Simulation summary

Q: What does r²SCAN+rVV10 give for a free-standing (010) film of 6 cation layers cut from polar orthorhombic (Pca21) HfO2 (polar axis c, with 1 H2O taken up on each face per 26 Å² cell) (remark: not checked against measurements; sensitive to the arrangement of H; the k-mesh can miss a band edge)?
A: The ionisation energy (mean of both faces) is 6.81 eV, the electron affinity (mean of both faces) is 1.96 eV and the calculated band gap (counting any surface states) is 4.85 eV.

Q: What does one-shot HSE06 on r²SCAN+rVV10 orbitals and geometries give for a T-phase (P42/nmc) ZrO$_{2}$ (101) film with 5 layers of metal ions and vacuum on both sides (hkl for a 3.6 × 3.6 × 5.2 Å cell, adsorbate-free, in-plane cell optimized, areas quoted as cleaved) (remark: not checked against measurements; the k-mesh can miss a band edge)?
A: The ionisation energy (mean of both faces) is 8.18 eV, the electron affinity (mean of both faces) is 2.63 eV and the calculated band gap (counting any surface states) is 5.55 eV.

Q: What does HSE06 on r²SCAN+rVV10 geometries give for a Pca2_1 Hf$_{0.5}$Zr$_{0.5}$O$_{2}$ (101) slab in vacuum (6 cation layers) (c as the polar axis, Hf layers alternating with Zr layers, 37 Å² surface cell with 3 H$_{2}$O added to each side and 1 H⁺ removed from the positive side and placed on the negative side) (remark: this method missed its lab check; sensitive to the arrangement of H; the k-mesh can miss a band edge)?
A: The ionisation energy (from the bulk band edge, polarization's positive face) is 7.60 eV and the ionisation energy (from the bulk band edge, polarization's negative face) is 6.20 eV.